## Pt3Ni7 [Pmm2], (110) surface, 4.2 Å film
HISS results
remark: doubtful: the cells may be in different spin or electronic states, so their differences needn't come from the stated change
total magnetic moment per atom: 0.81 μB/atom

## potassium sodium palladium selenide KNaPdSe2 [Cmc2_1], (110) slab, 14.3 Å film
BEEF-vdW results
CBM depth below vacuum: 3.91 eV

## calcium copper oxide CaCu2O3 [Pmmn], (100) slab, 4.1 Å film
SevenNet-0 (machine-learned potential) results
surface energy: 0.65 J m-2

## sodium barium niobium oxide NaBaNb2O6 [P4/mmm]
MS0 results
volume per atom: 13.1 Å^3/atom